First-principles data

Q: What does r2SCAN give for hexagonal Ag1 Bi1 Cd1 F6 (space group P-6)?
A: The theoretical smallest direct band-gap energy Eg,dir is 3.75 eV and the bandgap calculated with spin–orbit coupling (SOC) is 3.12 eV.